Simulation summary

At the PET-OMat-S (machine-learned potential) level, PbCoGdSi2 [Fmm2] shows a cell volume per atom of 19 Å³/atom.
According to r2SCAN+rVV10, Pt substituting for Ni in IrNi [R-3m] (1 in 16) has a ΔE_sub of 0.1 eV.
At the r2SCAN level, Zn substituting for Co in Co8PdS8 [I4/mmm] (1 in 16) shows an a-axis lattice constant of 7.047 angstrom, a unit cell dimension c of 9.965 angstrom, a doped-site bond distance d_avg, averaged over the 4 nearest neighbours of 2.318 angstrom and a change in average atomic volume of 1.962 %.
At the PBEsol level, a (110)-oriented surface of InCo2Ta [Fm-3m] (8.6 Å film) shows a surface energy σ of 2.0 J m-2.
At the HSE06 level, a (100)-oriented surface of VGe2 [I4/mmm] (9.7 Å film) (remark: doubtful: it includes the strain energy of another functional's geometry) shows a surface energy σ of 1.9 J m-2.
According to PBEsol, a (010)-oriented surface of GaVO3 [Cmcm] (6.0 Å film) (remark: not the ground state) has a D(E) averaged from about 0.2 eV below to about 0.2 eV above EF of 0.622 states/eV per atom, a degree of spin polarisation around EF of 99.97 % and a maximum spin magnetic moment on a single atom of 1.577 μB.
According to r2SCAN, a Nb-for-Ta substitution (Nb_Ta) in a sheet of TaTe2 (1 in 12) (remark: doubtful: the cells may differ in a second way, such as a distortion that only some of them made, so their differences needn't come from the stated change) has a ΔE_sub of -0.7 eV.
At the r2SCAN level, Hf2MgS4 [C2/m] shows a calculated band gap of 0.0 eV.